Crystal, Symmetry, Case, Method, Remark, Result
the first transition state in the aqueous cleavage of the Si-Ge bond of Si(OSiH3)(GeH3)2-GeH3 (a cluster model of SiGe under its native oxide) by water, -, "3 further explicit waters, in pure water, direct path with no adduct; at this point: Si-O forms, Si-Ge breaks and H transfer", B3LYP-D4/C-PCM, -, Si-Ge distance (bond to the leaving group) 2.731 Å; magnitude of the imaginary frequency 80 cm-1; Si-O distance (forming bond) 1.821 Å; angle between the forming bond and the bond to the leaving group 177 degrees
gaseous BMe2(NHMe), -, name: dimethyl(methylamino)borane, binary-encounter-Bethe (BEB) theory on Hartree-Fock orbitals with an ωB97M-V threshold, not checked against measurements, "electron-impact ionization rate coefficient (Maxwellian electrons, kT = 2 eV) 2.3e-16 m³/s; electron-impact ionization rate coefficient (Maxwellian electrons, kT = 3 eV) 2e-15 m³/s; electron-impact ionization rate coefficient (Maxwellian electrons, kT = 5 eV) 1.5e-14 m³/s; electron-impact ionization rate coefficient (Maxwellian electrons, kT = 10 eV) 8.3e-14 m³/s"
decomposition of adsorbed BHN(CH3)2 to adsorbed N(CH3)2 and adsorbed BH on the Mo(321) surface, -, -, harmonic transition-state theory on rev-vdW-DF2, this method missed its lab check on barriers, "log10 of the forward rate constant in s⁻¹ (200 °C) 4.8; log10 of the forward rate constant in s⁻¹ (300 °C) 6.4; log10 of the forward rate constant in s⁻¹ (400 °C) 7.5; log10 of the backward rate constant in s⁻¹ (300 °C, per site at unit coverages) 3.2"
TeO⁻ + F dissociation channel of electron attachment to an isolated TeOF molecule, -, -, r²SCAN-D4//ωB97X-D3(BJ), not checked against measurements, thermochemical threshold energy at 0 K 2.09 eV
amorphous In-Ga oxide (In:Ga = 1:1), -, "O atom (bonded to 2 In and 2 Ga; 3.29 Å from the defect) at interstitial H (charge +1; as a hydroxyl; nearest metals Ga at 2.5 Å, Ga at 2.7 Å, In at 2.7 Å, In at 2.7 Å and Ga at 2.8 Å)", HSE06 on r²SCAN geometries, "such values missed their lab check; a learned potential made the glass; the sign means little, as η is near 1", quadrupole coupling C_Q of ¹⁷O 2.31 MHz
"the aqueous conversion of [Zn(C2H4NO2)(OH)(H2O)3] (octahedral, singlet, ligand bound by 1 amine N and 1 carboxyl O) to [Zn(C2H4NO2)(OH)(H2O)2] (trigonal bipyramidal, singlet, ligand bound by 1 amine N and 1 carboxyl O)", -, "balanced by liquid water; ligand, in any protonation state: glycinate", r²SCAN-D4/SMD//B3LYP-D4 with no outer waters, not checked against measurements, standard Gibbs energy change at 25 °C -8.5 kJ/mol
TaN, "P-6m2, hexagonal", "free-standing 1.01 nm thick (0001) film, 7 atomic layers, Ta-terminated on both sides, T = 300 K, transport along [1-100]", RPBE on rescaled r²SCAN geometries, not checked against measurements; functionals differ widely on its moments, ballistic conductance per width (Fermi level shifted by -0.2 eV) 11.0 G₀/nm; ballistic conductance per width (Fermi level shifted by -0.1 eV) 10.1 G₀/nm; ballistic conductance per width (Fermi level shifted by +0.1 eV) 7.12 G₀/nm; ballistic conductance per width (Fermi level shifted by +0.2 eV) 5.58 G₀/nm
alpha-GaN, -, "hydrogen–fluorine complex (H_i–F_i), charge 0, Cs symmetry, local vibrational mode: the 4th highest of 8", r²SCAN, may lie within the host's longitudinal optical band, "share of the mode's kinetic energy (on an N 1.01 Å from the defect's H) 0.63; share of the mode's kinetic energy (on the defect's H) 0.08; share of the mode's kinetic energy (on an N 2.42 Å from the defect's F, the higher in share of 2 such) 0.06; share of the mode's kinetic energy (on the defect's F) 0.06; share of the mode's kinetic energy (on an N 2.42 Å from the defect's F, the lower in share of 2 such) 0.05"
"Si0.5Ge0.5(100)-(2×1), with one H on each dimer atom", -, "etch step (*GeH)(*Si)2SiH + H2O(g) → (*GeH)(*Si)SiH(OH) + *SiH (H2O breaking the Si-Si back bond), at the Si that starts bonded to H at 1.49, Si at 2.35, Si at 2.36 and Ge at 2.46 Å, whose 2.36 Å bond breaks, 1.22 nm² cell", HSE06-D3(BJ)//r²SCAN+rVV10 with a ωB97M-V cluster correction, not checked against measurements; one random arrangement of the alloy, adsorption energy before reaction (negative if bound) -0.24 eV; reaction energy (from the separated reactants to the product) -0.22 eV
low-density amorphous InGaZnO4 (5.53 g/cm³), -, "In atom (bonded to 6 O; 3.57 Å from the defect) at interstitial H (charge +1; as a hydroxyl; nearest metals Ga at 2.4 Å, Ga at 2.5 Å, In at 2.7 Å, Ga at 2.8 Å and In at 3.5 Å)", HSE06 on r²SCAN geometries, "such values missed their lab check, which had only other elements; a learned potential made the glass", quadrupole coupling C_Q of ¹¹⁵In 209 MHz
gaseous RhH(CO)3, -, name: tricarbonylhydridorhodium, binary-encounter-Bethe (BEB) theory on Hartree-Fock orbitals with an ωB97M-V threshold, not checked against measurements; Hartree-Fock's electronic state may differ from DFT's, peak total electron-impact ionization cross section 13.2 Å²; electron energy at the peak of the ionization cross section 92 eV
amorphous SiO2 with 4.1 OH per nm², -, "C atom (in a molecule with no bond to the surface; bonded to 3 H and O; one of 3 alike) of intact adsorbed SiPh(OMe)3, coverage 0.69 per nm²", PBEsol ΔSCF on r²SCAN+rVV10 geometries, "not checked against measurements; one small patch, and a learned potential made the glass; the surface is metastable, as it has a lower form", core-level C 1s binding-energy shift (relative to C bonded to 3 H and O in gaseous SiPh(OMe)3) 0.03 eV